Calculated properties

Crystal, System, Theory, Remark, E_ads for reactive adsorption from the gas phase (negative if exothermic) [eV]
"Si2Cl6 adsorbed on the clean, buckled-dimer Si(100)-p(2×2) surface", "coverage 0.85 per nm², reacted: split into Si2Cl5 (on Si) and Cl (on Si), 1 Si-Cl bond opened", RPBE-D3//r2SCAN+rVV10, the same calculation in r2SCAN+rVV10 missed its lab check; other products may be lower, -2.46
"HfCl4 adsorbed on dried amorphous SiO2, with strained, exposed Si and 1.4 free OH per nm²", "coverage 0.69 per nm², reacted: split into HfCl3 (on O) and Cl (on Si), 1 Hf-Cl bond opened", RPBE-D3//r2SCAN+rVV10, "the same calculation in r2SCAN+rVV10 missed its lab check; one small patch, and a learned potential made the glass; the surface is metastable, as it has a lower form; other products may be lower", -2.73
SiBr4(ads) on bare α-phase Al2O3(0001), "coverage 0.73 per nm², reacted: split into SiBr3 (on Al and O) and Br (on Al), 1 Br-Si bond opened", RPBE-D3//r2SCAN+rVV10, not checked against measurements; other products may be lower, -3.46